Calculated properties

With Boltzmann equation in PET-MAD, on a structure that the potential relaxed and DFT didn't, we obtain for La2O9Se3 (P-1, #2) (temperature: 300) an average κ_L at room temperature (MLIP, BTE) of 1.03 W m-1 K-1, a phonon thermal conductivity in the direction of highest conductivity at room temperature from Boltzmann transport calculations with an ML potential of 1.31 W m-1 K-1, a phonon thermal conductivity κ_ph in the direction where it is lowest, from the Boltzmann equation with an ML potential at room temperature of 0.85 W m-1 K-1, a max-to-min anisotropy ratio of the phonon thermal conductivity at room temperature from BTE calculations with a machine-learned force field of 1.53, an average isotopically pure lattice thermal conductivity at room temperature (BTE, machine-learning potential) of 1.04 W m-1 K-1 and an average phonon broadening relative to mode frequency at room temperature from the BTE with a machine-learning force field of 4.50 %.
With Boltzmann equation in PET-MAD, on a structure that the potential relaxed and DFT didn't, we obtain for KI (P63/mmc) (temperature: 300) an average phonon broadening relative to mode frequency at room temperature from the BTE with a machine-learning force field of 5.08 %.